Computed values

Formula, Space group, System, Functional, Inertial (conductivity) effective mass at room temperature with 10²⁰ electrons/cm³ [m0], Power factor S²σ at optimal electron doping at room temperature for a relaxation time of 10 fs [μW/(cm K²)], Maximum n-type power factor along the best axis at room temperature (τ = 10 fs) [μW/(cm K²)], p-type conductivity mass at room temperature and a doping level of 10²⁰ cm⁻³ [m0], Maximum p-type power factor at room temperature (τ = 10 fs) [μW/(cm K²)], Best-axis power factor S²σ at optimal hole doping at room temperature for a relaxation time of 10 fs [μW/(cm K²)]
InNbN2, P63/mmc, "temperature: 300, doping: 20", r2SCAN with spin-orbit coupling, 0.51, 14.9, 15.9, 0.83, 4.3, 5.0